compound; symmetry; method; E_form [eV per atom]
Ba₂InAlO₅; Imma, no. 74; DFT-r2SCAN; -2.8